{"compound": "formation of Zn(C2H5)* and C2H5* from Zn(C2H5)2* on the (110) facet of Mo already carrying 3.6 C2H5* per nm²", "system": "slab cell with a surface area of 1.12 nm²", "method": "rev-vdW-DF2", "remark": "the layer rearranges into a higher form than its reference, and a lower one may exist", "TS Zn···C distance (bond cleavage) [Å]": 2.79, "magnitude of the TS imaginary frequency with the slab atoms held fixed [cm⁻¹]": 165, "net adsorbate charge at the transition state from Bader analysis [e]": -0.57, "zero-point energy contribution to the forward activation barrier [eV]": -0.02}